Simulation summary

With HSE06 on r²SCAN geometries, we obtain for an O atom (bonded to 3 Ga; 2.59 Å from the defect) at interstitial H (charge -1; as H on metal; nearest metals Ga at 1.6 Å, Ga at 1.7 Å, Ga at 2.8 Å, Ga at 3.0 Å and Ga at 3.1 Å) in amorphous Ga-Zn oxide (Ga:Zn = 5:1) (remark: such values missed their lab check; a learned potential made the glass; usually not the lowest form at this charge) a ¹⁷O quadrupolar coupling constant C_Q of 4.77 MHz.
Calculations on an O atom (bonded to 2 In and 1 Ga; 2.70 Å from the defect) at an O vacancy with one H 5.5 Å away (charge +1; as H on metal; the missing O was bonded to 1 In and 2 Ga; the metals nearest to the vacant site are Ga at 1.8 Å, Ga at 2.1 Å, In at 2.3 Å, Ga at 2.8 Å and Ga at 3.3 Å) in amorphous oxide with a metal composition of In:Ga:Zn = 2:3:1 with HSE06 on r²SCAN geometries (remark: such values missed their lab check; a learned potential made the glass) yield a ¹⁷O quadrupolar coupling constant C_Q of 4.48 MHz.